DFT results

one H atom in Cu(110) (substitutional site, top surface layer), vacancy formation included, H at the side of the vacancy by r2SCAN+rVV10 on rescaled rev-vdW-DF2 geometries (remark: the same calculation in rev-vdW-DF2 missed its lab check on pure metals; metastable, as the impurity lies lower away from the site) → substitution energy (H taken from gaseous ½ H2, Cu returned to solid Cu) 0.10 eV, segregation energy (from the like site 3.7 Å deep, negative if this site is favored) -1.24 eV
amorphous InGaZnO4 with an amorphous SiO2 overlayer, added F atom (bonded to 1 Ga at 1.91 Å and 1 In at 2.20 Å with an angle of 154°; 6.4 Å into the amorphous InGaZnO4 from the interface) at an O vacancy with added F (charge +1; 6.4 Å into the amorphous InGaZnO4 from the interface) in a stack by HSE06 ΔSCF (remark: atoms' shifts narrowly missed their lab check; one small model of the interface) → core-level F 1s binding energy (from the valence band maximum of amorphous InGaZnO4, calibrated to one measured line) 683.07 eV